Computed values

The reaction B-N-H* + AlCl3 → B-N-AlCl2* + HCl (next cycle's ligand exchange; following N-H* + BCl3 → N-BCl2* + HCl and then N-BCl2* + NH3 → N-BCl(NH2)* + HCl and then N-BCl(NH2)* + NH3 → N-B(NH2)2* + HCl; the grafted B is bonded to one NH of the surface) on (0001) surface of β-Si3N4 covered with NH2 (6.0 nm⁻²) and NH (6.0 nm⁻²) (lateral cell size 1.50 nm²) was studied in HSE06-D3(BJ)//r2SCAN+rVV10 (remark: r2SCAN+rVV10 missed its lab check on barriers), where its intrinsic activation energy (adsorbed state to transition state) equals 0.82 eV, its TS energy relative to isolated reactants equals -1.53 eV, its reverse barrier from the adsorbed products equals 0.02 eV and its overall energy barrier including desorption (largest rise from any state to a subsequent one) equals 1.25 eV.
Within rev-vdW-DF2 on r2SCAN+rVV10 geometries, the reaction Ge-Ge + H2O → Ge-OH + H-Ge of one molecule with one Ge-Ge bond in GeSe in the amorphous state (scission of a representative 2.56 Å Ge–Ge bond, attacked end attached to 1 Se and 2 Ge, leaving end to 1 Se and 3 Ge at 98°, 128° and 132° relative to the scissile bond) (remark: barely checked against measurements; a learned potential made the glass; other bonds change too; probably about 0.2 eV too low, to judge by coupled cluster on molecules; includes the molecule's move from another atom, where it may react more easily; the attacked bond doesn't fully break) is found to have a reaction barrier measured from the molecule's most stable state beside the bond of 1.77 eV.
Within r2SCAN+rVV10, the etch step F(g) → F (on its neighbour Si), with the surface's Si-Si parted (the first reaction of F• near the Si-Si dimer bond of (*O)(*Si)(*SiF)SiF; O inserted in one of its back bonds) on Si(100)-(2×1), with one F on each dimer atom (1.18 nm² cell) (remark: this method missed its lab check on barriers; another bond may react more easily; no saddle was found; semilocal DFT tends to lower or remove radicals' barriers) is found to have a transition-state energy relative to the initial state of the path of 0.00 eV.
Within HSE06-D3(BJ)//r2SCAN+rVV10, the etch step (*Ge)(*GeCl)(*Si)SiCl → the surface without it + SiCl2(g) (SiCl2 leaving, with its neighbour's Cl; once the site has reacted with 1 Cl2) on bare Si0.5Ge0.5(100), with buckled dimers (p(2×2)) (1.22 nm² cell) (remark: r2SCAN+rVV10 missed its lab check on barriers; for the first to leave a perfect terrace; one random arrangement of the alloy; the products lie above the transition state; the saddle covers only part of the step) is found to have a reaction barrier of 1.56 eV and an overall energy barrier (largest increase from any state to a subsequent one, including desorption) of 4.62 eV.
The reaction Cl* + H* → HCl(g) (recombinative desorption) at neighbouring atoms of two dimers in one row (Ge-Cl and Ge-H) on (2×1)-reconstructed Ge(001) with one substitutional Ga opposite the first atom in the same dimer and H coverage outside the active site (no Ga–H bond, A = 2.56 nm²) was studied in rev-vdW-DF2//r2SCAN+rVV10 (remark: r2SCAN+rVV10 missed its lab check on barriers; no saddle was found), where its activation energy Ea equals 1.75 eV.
Within HSE06-D3(BJ)//r2SCAN+rVV10, the reaction Br* + H* → HBr(g) (recombinative desorption) at the two atoms of one dimer (Si-Br and Si-H) on otherwise H-covered 3C-SiC(001)-2×1 (1.52 nm² cell) (remark: r2SCAN+rVV10 missed its lab check on barriers; no saddle was found) is found to have an activation energy Ea of 4.16 eV.
The etch step CH3Cl(g) → CH3 (on 1 P) + Cl (on 1 In) (CH3Cl breaking its C-Cl bond) on bare InP(110) surface (A = 1.47 nm² per surface cell) was studied in RPBE//r2SCAN+rVV10 (remark: not checked against measurements), where its barrier height measured from the adsorbed state equals 0.70 eV, its transition state energy with respect to the separated reactants equals 0.70 eV and its reverse barrier equals 1.79 eV.
Within ωB97M-V//r2SCAN+rVV10, the reaction H(g) + H* → H2(g) (abstraction by a radical) at a surface C atom on diamond(110):H (lateral cell area of 1.07 nm²) (remark: r2SCAN+rVV10 missed its lab check on barriers) is found to have a ΔE‡ (from the adsorbed state) of 0.13 eV, an ETS relative to separated reactants of 0.23 eV, a reverse barrier from the adsorbed products of 0.55 eV and an overall energy barrier including desorption (largest rise from any state to a later one) of 0.23 eV.
The etch step (*O)SiF3 + HF(g) + NH3(g) → *OH + NH3(g) + SiF4(g) (HF breaking the last Si-O back bond, with NH3 as the proton's relay; once the site has reacted with 2 HF) on amorphous SiO2 with 1.4 free OH per nm² (at the Si that starts bonded to F at 1.56, F at 1.57, F at 1.58 and O at 1.59 Å, whose 1.59 Å bond breaks, 1.45 nm² cell) was studied in RPBE//r2SCAN+rVV10 (remark: r2SCAN+rVV10 missed its lab check on barriers; a barrierless path may exist; a higher saddle may lie on the way; one patch of a glass that a learned potential made; one site of one small amorphous model; the saddle covers only a later part of the step; the surface is metastable, as it has a lower form), where its activation energy barrier with the start of the path taken as zero equals 0.35 eV, its TS energy relative to isolated reactants equals -0.40 eV and its overall energy barrier (largest increase from any state to a subsequent one, including desorption) equals 0.40 eV.
Within rev-vdW-DF2//r2SCAN+rVV10, the reaction AsH3(g) → AsH2* + H* (dissociative adsorption; AsH2 goes to the Ga atom and H to the N atom) at two top atoms that face each other across a trough (bare Ga and bare N) on clean (10-10) surface of GaN (lateral cell area of 1.32 nm²) (remark: r2SCAN+rVV10 missed its lab check on barriers) is found to have a ΔE‡ (from the adsorbed state) of 0.23 eV, an ETS relative to separated reactants of -0.50 eV and a reverse barrier of 1.33 eV.
Within r2SCAN+rVV10, the etch step (*Ge)(*GeH)2Ge(NH2) + HF(g) → (*Ge)(*GeH)GeF(NH2) + *GeH2 (HF breaking the Ge-Ge chain bond) on Ge(110), with one H on each top Ge atom (1.36 nm² cell) (remark: this method missed its lab check on barriers) is found to have a barrier height ΔE‡ above the adsorbed pre-reaction complex of 2.29 eV, a TS energy relative to isolated reactants of 1.66 eV and a reverse barrier of 0.96 eV.
The reaction O-H* + VOCl3 → O-VOCl2* + HCl (first ligand exchange) on hydroxylated HfO2 (monoclinic) (-111), 2.3 terminal + 2.3 bridging OH/nm^2 (lateral cell area of 1.31 nm²) was studied in HSE06-D3(BJ)//r2SCAN+rVV10 (remark: r2SCAN+rVV10 missed its lab check on barriers; a lower path may exist; the products lie above the transition state; the saddle covers only part of the step; the saddle may be that of another motion), where its E_act, measured from the start of the reaction coordinate equals 0.10 eV and its ETS relative to separated reactants equals -1.37 eV.
Within rev-vdW-DF2//r2SCAN+rVV10, the reaction P (second layer) + Ge (top layer) → P (top layer) + Ge (second layer) (direct exchange between the top two layers; the two bonded atoms swap places directly, with no adatom or vacancy to help) on clean (001) surface of germanium with 2×1 periodicity (lateral cell area of 2.56 nm²) (remark: not checked against measurements; its electronic state is in doubt; the reference surface relaxed to a lower form) is found to have an activation energy Ea of 1.32 eV.
The reaction AsH3(g) + CH3* → AsH2* + CH4(g) (exchange with a surface group; the molecule's H atom bonds to the surface group's C atom, and the rest of the molecule stays on the surface) at a surface Ga atom at the trench's edge on otherwise pristine GaAs(001)-(2×4)β2 (H on an adjacent As, 2.55 nm² surface cell) was studied in RPBE//r2SCAN+rVV10 (remark: not checked against measurements), where its ΔE‡ (from the adsorbed state) equals 1.24 eV and its overall energy barrier including desorption (largest rise from any state to a later one) equals 1.28 eV.
The reaction O-AlMe(OiPr)* + H2O → O-Al(OH)(OiPr)* + CH4 (co-reactant's ligand exchange; following O-H* + AlMe2(OiPr) → O-AlMe(OiPr)* + CH4; the grafted Al is bonded to two O and one OH of the surface) on hydroxylated monoclinic ZrO2(001) surface bearing 7.5 bridging OH per nm² (lateral cell size 1.07 nm²) was studied in HSE06-D3(BJ)//r2SCAN+rVV10 (remark: r2SCAN+rVV10 missed its lab check on barriers), where its intrinsic activation energy (adsorbed state to transition state) equals 0.93 eV, its TS energy relative to isolated reactants equals 0.00 eV and its reverse barrier from the adsorbed products equals 1.09 eV.
Within HSE06-D3(BJ)//r2SCAN+rVV10, the reaction O-H* + Sn(dmamp)2 → O-Sn(dmamp)* + Hdmamp (first ligand exchange; dmamp = 1-dimethylamino-2-methyl-2-propoxo) on hydroxylated rutile SnO2(110) at terminal and bridging OH coverages of 4.7 and 4.7 per nm² (lateral cell area of 1.29 nm²) (remark: r2SCAN+rVV10 missed its lab check on barriers; a lower path may exist; crowded by its periodic images; its electronic state is in doubt; sensitive to the slab's thickness) is found to have a ΔE‡ (from the adsorbed state) of 0.69 eV, an ETS relative to separated reactants of -0.31 eV, a reverse barrier from the adsorbed products of 0.18 eV and an overall energy barrier including desorption (largest rise from any state to a later one) of 0.69 eV.